Formula & Space group & Case & Theory & Remark & Theoretical band-gap energy [eV] & observed \\
\hline
ReTe₂ (rhenium ditelluride) & P6̄m2, #187 & - & mBEEF & - & 0.00 & - \\
La₂Ir₃AlSi₄ & P4̄m2, #115 & at 1.5 GPa & DFT (LDA) & - & 0.00 & - \\
RbHg₂InTe₄ & I222, #23 & - & DSH & - & 2.26 & - \\
CaGa₄O₇ & C2/c, #15 & +4.5% shear strain between [100] and [010] & hybrid DFT (HSE06) & doubtful: the cell may not be fully relaxed & 4.43 & - \\
Sr₂RuFeO₆ & C2/m, #12 & - & hybrid DFT (HSE06) & doubtful & 0.99 & - \\
HgZn3S3Te & R3m & +1.6% biaxial strain in the (0001) plane & DFT (r2SCAN) & - & 0.00 & - \\
stannite Cu₂HgSiTe₄ & - & at 3 GPa & DFT (r2SCAN) & - & 0.36 & - \\
Y4SnGeSe2 & P2/m & - & DFT (PBEsol) & - & 0.00 & - \\
NbSn3Se6Te2 & P3m1 & - & HSE06+D3(BJ) & - & 0.00 & - \\
NiNb₂O₆ (nickel niobate) & P4₂/mnm, #136 & - & hybrid DFT (HSE06) & doubtful: two programs disagree under PBEsol & 3.63 & NiNb2O6 (columbite-type orthorhombic, Pbcn): band gap = 2.2 eV \\
Co2Pt2Ni3Al7 & P4/mmm & on the lattice of Ir2Pt2Ni3Al7 & r2SCAN+rVV10 & - & 0.00 & - \\
ordered In₀.₅Al₁.₅NAs & Cm, #8 & at 6 GPa & DFT (LDA) & - & 0.00 & - \\